We ran PBE on the beta-RuP4(001) surface (P-1) (film thickness 18.8 Å) and found that its electron affinity is 4.65 eV.
We ran PBEsol on the In2 P1 Sb1(11-20) surface (R3m) (film thickness 4.4 Å) and found that its electron affinity is 3.64 eV.
When the Ge1 N2 O1 Si1(001) surface (P21) (film thickness 9.6 Å) is calculated with PBEsol, the electron affinity is 3.84 eV.
When the (11-20) surface of wurtzite GaSb (P63mc) (8.5 Å film) is calculated with PBE+D3, the electron affinity is 3.72 eV. As measured, GaSb (F-43m) has an electron affinity of 4.08 eV.
We ran PBE+D3(BJ) on a two-dimensional structure of yttrium lutetium chloride (YLuCl6) (C2) (1-layer-thick film) and found that its electron affinity is 3.22 eV.
We ran LDA on the Ge3 Si2 Sn1(010) surface (Imm2) (H-passivated thin film, t = 18.0 Å) and found that its electron affinity is 3.84 eV.
We ran PBE0@PBE on a sheet of MoSeTe (P-3m1) (2 layers) and found that its electron affinity is 2.95 eV.
We ran LDA on a two-dimensional structure of rhombohedral MoS2 (1-layer-thick film) and found that its electron affinity is 4.30 eV. Experiment gives MoS2 (P63/mmc) an electron affinity of 4 eV.
When a film with its surfaces parallel to the (110) planes of indium antimonide (InSb) (~9 Å thick) is calculated with PBE, the electron affinity is 3.87 eV.
When a neutral missing nitrogen atom in a sheet of B1 N1 (with +1.6% equibiaxial in-plane strain applied to a 32-atom cell) is calculated with optB88-vdW, the electron affinity is 2.87 eV.
When a (110) film of GaP (about 12 Å thick) is calculated with PBE, the electron affinity is 4.12 eV.
We ran HSEsol on the Ge1 Si1(001) surface (Pnma) (H-passivated thin film, t = 3.4 Å) and found that its electron affinity is 3.18 eV.
We ran r2SCAN on the (100) facet of tungsten titanium oxide (WTiO4) (Imm2) (film thickness 8.0 Å) and found that its electron affinity is 3.20 eV.
We ran PBEsol on the (010) surface of HgP4 (P21/c) (13.0 Å film) and found that its electron affinity is 4.44 eV.
When the (11-20) facet of cadmium zinc sulfide (CdZnS2) (P3m1) (film thickness 6.0 Å) is calculated with PBE, the electron affinity is 3.89 eV.
We ran PBE on the (100) surface of Si3GeSn2 (I-4m2) (8.3 Å film, hydrogen-capped) and found that its electron affinity is 3.61 eV.
When the Mg3 S1 Te2(11-20) surface (P3m1) (film thickness 8.7 Å) is calculated with r2SCAN, the electron affinity is 3.05 eV.
We ran HSE06 on the As2 In3 P1(100) surface (Imm2) (film thickness 8.5 Å) and found that its electron affinity is 3.70 eV.
When the Ge1 O4 Si1(100) surface (Pmn21) (film thickness 6.9 Å) is calculated with PBE+D3(BJ), the electron affinity is 5.58 eV.
When the (110) facet of hafnium tin sulfide (HfSnS4) (Imma) (film thickness 5.1 Å) is calculated with PBEsol, the electron affinity is 4.89 eV.
When the In5 P3 Sb2(100) surface (Imm2) (film thickness 4.3 Å) is calculated with PBEsol, the electron affinity is 3.71 eV.
When the As3 In5 P2(11-20) surface (R3m) (film thickness 6.4 Å) is calculated with PBEsol, the electron affinity is 4.59 eV.
We ran HSE06@PBE on a two-dimensional structure of 3R-WS2 (R3m) (2-layer-thick film) (remark: doubtful) and found that its electron affinity is 3.52 eV.
We ran PBE on the Ga4 Ge1 S8(110) surface (C2/m) (film thickness 3.5 Å) (remark: doubtful: the cells may differ in a second way, such as a distortion that only some of them made, so their differences needn't come from the stated change) and found that its electron affinity is 5.00 eV.
We ran PBE on the (010) surface of InGa2Al2As5 (Cm) (6.2 Å film) and found that its electron affinity is 4.73 eV.
We ran PBE0@PBE on a film with its surfaces parallel to the (100) planes of B1 Cs1 Na2 O3 (~9 Å thick) and found that its electron affinity is 1.67 eV.
When the Cd3 S1 Se2(010) surface (Cmc21) (film thickness 3.7 Å) is calculated with r2SCAN, the electron affinity is 3.66 eV.
When the Ge2 Si1(100) surface (C2/m) (H-passivated thin film, t = 11.9 Å) is calculated with r2SCAN, the electron affinity is 3.28 eV.
When a neutral Se-on-Te antisite in a sheet of InGaSeTe (36-atom cell) is calculated with PBEsol (remark: doubtful), the electron affinity is 4.50 eV.
When the (11-20) surface of ilmenite-type LiNbO3 (R-3) (10.4 Å film) is calculated with HSE06@PBE, the electron affinity is 2.59 eV. When LiNbO3 (R3c) is measured, the electron affinity is 1.5 eV.
We ran r2SCAN on a film with its surfaces parallel to the (100) planes of magnesium zinc oxide (Mg4ZnO5) (film thickness ~13 Å, {211}-oriented with respect to the parent cubic axes) and found that its electron affinity is 3.87 eV.
When the (001) surface of RuTe2 (Pa-3) (9.7 Å film) is calculated with PBE0@PBE, the electron affinity is 3.95 eV.